Crystal, Symmetry, Case, Theory, Remark, Result
In4N3As, "Pmm2, No. 25", -, HSE12s, -, DOS within ~0.2 eV of EF 0.076 states/eV per atom
Pt8CuCo, "Cmmm, No. 65", -, mTASK, -, DOS within ~0.4 eV of EF 0.964 states/eV per atom; spin polarization near the Fermi level -30.42 %; largest single-site spin moment (m_max) 2.525 μ_B
PbKCsF6, "P3m1, No. 156", -, vdW-DF3-opt2, doubtful: the cell is unstable against strain in DFT, bulk modulus K 27 GPa
KRb5O2Te, "P4/mmm, No. 123", -, LAK, -, electron band mass 0.38 m₀
MgCd4S4Se, "R3m, No. 160", -, r²SCAN, -, lowest optical phonon frequency at Γ (imaginary shown as negative) 28.07 cm-1
GaW2, "I4/mcm, No. 140", -, HSE12s, -, lowest optical phonon frequency at Γ (imaginary shown as negative) 92.16 cm-1
Co4MnY, "F-43m, No. 216", -, SevenNet-0 (machine-learned potential), -, atomic volume 13.7 Å3/atom
Ba2Zn4Bi3P, C222, -1.5% biaxial strain in the (001) plane, HSE06, doubtful, DOS within ~0.2 eV of EF 0.213 states/eV per atom; E(ε) − E(0) 4.170 meV/atom
Ba4AsSe2Br, "P2/m, No. 10", on the lattice of Ba4AsSe2Cl, HSE06, -, calculated bandgap 1.08 eV
yavapaiite-type ZrBaP2O8, -, -, HSE06, -, ΔHf -2.99 eV/atom
CdMg3SSeTe2, "Cm, No. 8", at 4 GPa, r²SCAN, -, largest Mg–ligand distance in the first coordination shell 2.699 Å; relative volume change -7.322 %
ScSbGa2O6, "Pcc2, No. 27", -, HSE06+BSE, -, index of refraction n at a wavelength of 589 nm accounting for electron-hole attraction 2.223